Calculated properties

HSE06 run on BiCl4Gd3O4 [#38] finished: calculated electronic band gap = 5.18 eV
r²SCAN run on Mo2Rh9Pd [P4/mmm] finished: ratio of absorption cross-section to particle volume for a small sphere suspended in water at wavelengths of 400 to 700 nm = 6.3 μm²/μm³, ratio of absorption cross-section to particle volume for a small sphere suspended in water at wavelengths of 700 to 1350 nm = 1.8 μm²/μm³
r²SCAN run on Pd6Ge2Si [P-62m] finished: DOS at EF = 0.21 per eV per atom
r²SCAN run on CeRhSi2 [Cmcm] finished: DOS at EF = 0.91 per eV per atom